Relaxed structures from a DFT study of Er on Al's site in GaAlSb2 (P-4m2)

They can include metastable forms and reference structures, such as a clean host or a free molecule. Learned potentials proposed many of the starting structures, and made any amorphous part.

A periodic cell (Al11ErGa12Sb24, charge -1, net moment 1 μB), relaxed in HSE06 with forces of up to 0.15 eV/Å left:
48
Lattice="-4.3383 -8.6766 -6.1288 4.3383 -8.6766 6.1288 -8.6766 4.3383 6.1288" pbc="T T T"
Al -6.561 -6.527 -3.114
Er -2.268 -6.451 -3.047
Sb -2.214 -13.004 -1.597
Sb -6.458 -4.364 -1.592
Sb -6.489 -8.662 -1.531
Sb -2.142 -8.836 -1.383
Sb -2.137 -4.111 -1.327
Ga -8.615 -4.359 -0.057
Ga -8.669 -8.665 -0.011
Ga -4.348 -8.712 0.064
Ga -4.363 -4.292 0.071
Sb -0.245 -15.212 1.306
Sb -8.553 -2.172 1.414
Sb -0.005 -10.908 1.54
Sb -8.671 -6.503 1.515
Sb -4.341 -6.502 1.542
Sb 0.021 -6.496 1.511
Sb -4.373 -10.88 1.568
Sb -4.343 -2.127 1.579
Sb 0.016 -2.103 1.569
Al 2.156 -10.858 3.048
Al -2.141 -6.481 3.033
Al -6.542 -10.867 3.07
Al -2.172 -10.853 3.051
Al -10.825 -6.489 3.059
Al -6.51 -6.51 3.059
Al -6.509 -2.15 3.076
Al -2.155 -2.155 3.079
Sb -2.141 -8.658 4.528
Sb 2.123 -8.681 4.518
Sb -6.506 -13.039 4.576
Sb -6.514 -8.682 4.571
Sb -6.51 -4.339 4.582
Sb -2.166 -4.334 4.586
Sb -6.514 0.018 4.597
Ga -8.726 -8.655 6.041
Ga -4.297 -8.677 6.064
Ga -0.003 -8.682 6.112
Ga -4.339 -4.356 6.12
Ga 0.001 -4.339 6.13
Ga -8.623 -4.386 6.191
Ga -8.607 0.07 6.214
Sb -4.368 -6.534 7.632
Sb -0.061 -6.518 7.637
Sb -4.345 -2.172 7.627
Al -2.211 -6.511 9.17
Al -6.503 -2.16 9.168
Ga -4.385 -4.394 12.152

A periodic cell (Al11ErGa12Sb24), relaxed in DD-RSH-CAM:
48
Lattice="-4.3383 -8.6766 -6.1288 4.3383 -8.6766 6.1288 -8.6766 4.3383 6.1288" pbc="T T T"
Al -6.547 -6.529 -3.103
Er -2.163 -6.495 -3.035
Sb -2.204 -13.021 -1.582
Sb -6.476 -4.366 -1.581
Sb -6.504 -8.667 -1.531
Sb -2.169 -8.867 -1.352
Sb -2.154 -4.13 -1.345
Ga -0.047 -12.989 -0.062
Ga -8.638 -4.377 -0.062
Ga -8.678 -8.671 -0.002
Ga -4.386 -8.715 0.075
Ga 0.044 -8.713 0.067
Ga -4.381 -4.294 0.066
Sb -0.178 -15.199 1.369
Sb -8.484 -2.17 1.373
Sb -8.658 -6.502 1.526
Sb -4.328 -6.503 1.541
Sb 0.021 -6.491 1.517
Sb -4.375 -10.884 1.579
Sb 0.006 -10.892 1.555
Sb -4.318 -2.134 1.585
Sb 0.033 -2.111 1.582
Al -2.14 -6.48 3.042
Al -6.54 -10.868 3.089
Al -2.175 -10.848 3.063
Al 2.165 -10.842 3.062
Al -10.815 -6.509 3.072
Al -6.498 -6.51 3.067
Al -6.481 -2.152 3.085
Al -2.14 -2.162 3.089
Sb -2.139 -8.651 4.542
Sb 2.132 -8.673 4.542
Sb -6.522 -13.037 4.596
Sb -6.517 -8.681 4.583
Sb -6.516 -4.34 4.589
Sb -2.172 -4.336 4.595
Sb -6.517 0.019 4.599
Ga -0.005 -8.681 6.128
Ga 4.286 -8.72 6.064
Ga -4.303 -8.645 6.061
Ga -4.347 -4.341 6.126
Ga -0.005 -4.341 6.13
Ga -8.621 0.068 6.204
Sb -4.356 -6.518 7.645
Sb -4.342 -2.17 7.649
Sb -0.045 -6.513 7.652
Al -2.199 -6.508 9.182
Al -6.506 -2.167 9.18

A periodic cell (Al11ErGa12Sb24, charge +2), relaxed in DD-RSH-CAM with forces of up to 0.17 eV/Å left:
48
Lattice="-4.3383 -8.6766 -6.1288 4.3383 -8.6766 6.1288 -8.6766 4.3383 6.1288" pbc="T T T"
Al -6.483 -6.503 -3.112
Er -1.923 -6.49 -2.454
Sb -6.531 -8.671 -1.559
Sb -2.147 -13.131 -1.48
Sb -6.532 -4.354 -1.547
Sb -2.257 -9.186 -1.348
Sb -2.239 -3.801 -1.325
Ga -8.69 -4.356 -0.032
Ga -4.447 -8.738 0.053
Ga -4.437 -4.286 0.053
Sb -8.641 -2.162 1.438
Sb -8.642 -6.543 1.486
Sb -4.336 -6.515 1.523
Sb -0.022 -6.505 1.454
Sb -4.372 -10.919 1.588
Sb -0.016 -10.877 1.564
Sb -4.328 -2.108 1.585
Sb 0.02 -2.131 1.561
Sb 0.127 -15.192 1.687
Al -10.798 -6.71 2.974
Al -6.513 -6.523 3.048
Al -2.154 -6.508 3.02
Al -6.531 -2.162 3.022
Al -6.553 -10.86 3.07
Al -2.186 -10.84 3.074
Al -2.142 -2.171 3.063
Sb -6.525 -13.027 4.598
Sb -6.519 -8.688 4.588
Sb -2.158 -8.65 4.57
Sb 2.188 -8.576 4.645
Sb -2.17 -4.351 4.561
Sb -6.532 -4.338 4.556
Sb -6.541 0.007 4.564
Ga -4.331 -8.664 6.074
Ga -0.011 -8.666 6.108
Ga -8.681 -4.406 6.108
Ga -0.02 -4.353 6.101
Ga -4.347 -4.333 6.065
Ga -4.362 -0.015 6.073
Ga -8.666 0.077 6.12
Ga -8.639 -12.955 6.166
Ga -8.637 -8.738 6.17
Sb -4.311 -6.487 7.605
Sb -4.341 -2.178 7.614
Sb -0.006 -6.506 7.67
Al -6.475 -6.31 9.086
Al -6.511 -2.172 9.101
Al -2.181 -6.497 9.171

A periodic cell (Al11ErGa12Sb24, charge -2, net moment 2 μB), relaxed in DD-RSH-CAM:
48
Lattice="-4.3383 -8.6766 -6.1288 4.3383 -8.6766 6.1288 -8.6766 4.3383 6.1288" pbc="T T T"
Al -6.553 -6.532 -3.106
Er -2.316 -6.485 -3.079
Sb -2.211 -12.987 -1.63
Sb -6.434 -4.371 -1.587
Sb -6.462 -8.662 -1.523
Sb -2.119 -8.8 -1.341
Sb -2.095 -4.181 -1.333
Ga -4.313 -13.028 0.011
Ga -8.645 -8.655 0.005
Ga -8.595 -4.361 -0.042
Ga -4.326 -8.722 0.104
Ga -4.323 -4.285 0.081
Sb -0.276 -15.197 1.271
Sb -8.572 -2.179 1.433
Sb -8.674 -6.494 1.537
Sb -4.333 -6.496 1.544
Sb 0.014 -6.491 1.512
Sb -4.387 -10.906 1.584
Sb -0.003 -10.93 1.56
Sb -4.355 -2.114 1.594
Sb 0.012 -2.066 1.593
Al -2.141 -6.482 3.042
Al -6.553 -10.875 3.089
Al -2.178 -10.861 3.062
Al 2.154 -10.906 3.071
Al -6.499 -6.509 3.064
Al -10.83 -6.434 3.084
Al -6.523 -2.148 3.093
Al -2.164 -2.15 3.095
Sb -2.131 -8.659 4.53
Sb 2.124 -8.699 4.491
Sb -6.5 -13.042 4.592
Sb -6.501 -8.683 4.571
Sb -6.504 -4.342 4.586
Sb -2.153 -4.336 4.59
Sb -6.497 0.022 4.603
Ga -8.727 -8.635 6.031
Ga -4.284 -8.678 6.087
Ga 0.016 -8.677 6.126
Ga -4.328 -4.355 6.132
Ga -8.595 -4.393 6.239
Ga -8.576 0.092 6.255
Sb -4.376 -6.532 7.646
Sb -4.35 -2.169 7.637
Sb -0.065 -6.522 7.659
Al -2.218 -6.51 9.182
Al -6.514 -2.163 9.171
Ga -4.394 -4.394 12.156

A periodic cell (Al11ErGa12Sb24, charge -4, net moment 2 μB), relaxed in DD-RSH-CAM with forces of up to 0.12 eV/Å left:
48
Lattice="-4.3383 -8.6766 -6.1288 4.3383 -8.6766 6.1288 -8.6766 4.3383 6.1288" pbc="T T T"
Al -6.236 -6.63 -3.123
Er -2.942 -6.294 -3.1
Sb -2.234 -12.916 -1.701
Sb -6.272 -4.462 -1.632
Sb -6.457 -8.694 -1.466
Sb -2.124 -8.613 -1.476
Sb -2.022 -4.197 -1.281
Ga -4.249 -13.062 0.051
Ga -4.256 -8.753 0.081
Ga 0.036 -8.723 0.062
Ga -8.641 -8.634 0.055
Ga -4.237 -4.284 0.114
Ga -8.44 -4.119 0.059
Ga 0.143 -4.215 0.209
Sb -0.432 -15.332 0.797
Sb -0.01 -10.973 1.477
Sb -0.001 -6.512 1.53
Sb -8.677 -6.416 1.513
Sb -4.336 -10.921 1.616
Sb -4.32 -6.522 1.552
Sb -0.044 -1.992 1.602
Sb -4.444 -2.137 1.669
Sb -8.925 -2.042 1.757
Al -6.507 -6.479 3.049
Al -10.848 -6.341 3.046
Al -6.521 -10.894 3.113
Al -2.108 -10.922 3.089
Al -2.148 -6.546 3.097
Al 2.141 -6.512 3.08
Al -2.214 -2.17 3.138
Al -6.656 -2.085 3.131
Sb 2.005 -8.804 4.375
Sb -6.44 -8.657 4.543
Sb -6.371 -13.056 4.621
Sb -2.134 -8.731 4.601
Sb -2.116 -4.368 4.623
Sb -6.496 -4.31 4.589
Sb -6.481 0.073 4.641
Ga -8.709 -8.632 5.907
Ga -4.298 -8.72 6.195
Ga 0.042 -8.706 6.177
Ga -4.313 -4.343 6.154
Sb 0.105 -6.556 7.723
Sb -4.328 -6.515 7.687
Sb -4.35 -2.162 7.689
Al -6.54 -6.694 9.137
Al -2.111 -6.482 9.171
Ga -4.401 -4.607 11.873

A periodic cell (Al11ErGa12Sb24, charge -3, net moment 1 μB), relaxed in DD-RSH-CAM with forces of up to 0.15 eV/Å left:
48
Lattice="-4.3383 -8.6766 -6.1288 4.3383 -8.6766 6.1288 -8.6766 4.3383 6.1288" pbc="T T T"
Al -6.265 -6.581 -3.181
Er -2.879 -6.338 -2.816
Sb -2.274 -12.955 -1.689
Sb -6.286 -4.446 -1.646
Sb -6.435 -8.679 -1.545
Sb -2.112 -8.794 -1.415
Sb -2 -4.031 -1.271
Ga -8.607 -8.614 0.009
Ga -4.286 -13.072 0.059
Ga -4.296 -8.786 0.07
Ga -4.244 -4.271 0.076
Ga -8.464 -4.14 0.073
Sb -0.184 -15.252 0.942
Sb -0.018 -10.951 1.503
Sb -4.3 -6.53 1.496
Sb 0.004 -6.534 1.54
Sb -8.658 -6.437 1.525
Sb -4.366 -10.936 1.625
Sb -4.441 -2.13 1.642
Sb -0.044 -2.056 1.575
Sb -8.959 -2.084 1.8
Al -6.471 -6.491 3.029
Al -10.846 -6.425 3.008
Al -6.537 -10.905 3.131
Al -2.136 -10.907 3.082
Al -2.161 -6.552 3.085
Al -2.216 -2.186 3.11
Al -6.65 -2.094 3.096
Sb 1.996 -8.723 4.414
Sb -6.463 -8.66 4.548
Sb -6.411 -13.062 4.643
Sb -2.216 -8.735 4.604
Sb -2.122 -4.371 4.602
Sb -6.471 -4.313 4.555
Sb -6.451 0.047 4.617
Ga -8.751 -8.603 5.879
Ga -0.034 -8.709 6.143
Ga -4.304 -4.327 6.134
Ga -4.364 -8.751 6.234
Ga -8.589 -4.403 6.174
Ga -8.496 0.076 6.301
Sb 0.071 -6.576 7.71
Sb -4.317 -6.509 7.665
Sb -4.316 -2.132 7.653
Al -6.522 -6.568 9.123
Al -2.125 -6.481 9.183
Al -6.498 -2.155 9.159
Ga -4.434 -4.516 11.947

A periodic cell (Al11ErGa12Sb24, charge -1, net moment 1 μB), relaxed in DD-RSH-CAM:
48
Lattice="-4.3383 -8.6766 -6.1288 4.3383 -8.6766 6.1288 -8.6766 4.3383 6.1288" pbc="T T T"
Al -6.56 -6.529 -3.117
Er -2.271 -6.451 -3.043
Sb -2.213 -13.001 -1.611
Sb -6.458 -4.366 -1.601
Sb -6.487 -8.663 -1.541
Sb -2.139 -8.828 -1.387
Sb -2.134 -4.117 -1.335
Ga -8.615 -4.359 -0.056
Ga -4.333 -13.018 0.001
Ga -8.667 -8.666 -0.012
Ga -4.347 -8.712 0.062
Ga -4.363 -4.291 0.069
Sb -0.238 -15.212 1.316
Sb -8.56 -2.176 1.424
Sb -0.007 -10.911 1.549
Sb -8.67 -6.502 1.521
Sb -4.338 -6.503 1.545
Sb 0.019 -6.496 1.513
Sb -4.379 -10.88 1.574
Sb -4.346 -2.127 1.588
Sb 0.02 -2.099 1.58
Al 2.155 -10.863 3.046
Al -2.14 -6.479 3.032
Al -6.545 -10.867 3.073
Al -2.176 -10.852 3.051
Al -10.822 -6.481 3.06
Al -6.507 -6.513 3.057
Al -6.512 -2.15 3.078
Al -2.153 -2.156 3.077
Sb -2.14 -8.655 4.523
Sb 2.124 -8.682 4.504
Sb -6.506 -13.038 4.575
Sb -6.513 -8.684 4.567
Sb -6.51 -4.341 4.574
Sb -2.164 -4.333 4.58
Sb -6.514 0.02 4.589
Ga -8.727 -8.656 6.041
Ga -4.296 -8.679 6.067
Ga 0.002 -8.682 6.113
Ga -4.338 -4.356 6.119
Ga -8.62 -4.387 6.194
Ga -8.604 0.072 6.216
Sb -4.372 -6.534 7.637
Sb -0.066 -6.519 7.649
Sb -4.346 -2.173 7.634
Al -2.217 -6.509 9.17
Al -6.504 -2.159 9.166
Ga -4.386 -4.395 12.154
